crystal & system & method & remark & ⁹¹Zr anisotropic hyperfine coupling constant b (A∥ = a + 2b) [MHz] \\
\hline
monoclinic ZrO2 & Ga–Ga defect pair (Ga_Zr–Ga_Zr), charge -1, spin 1/2, about C1 symmetry, nucleus: Zr with 7 O at 2.03 to 2.29 Å, 2.2 Å from the atom with the most spin & DD-PBE0 on HSE06 geometries & this charge is never the stable one; the isotropic part lacks core polarization & -1.31 \\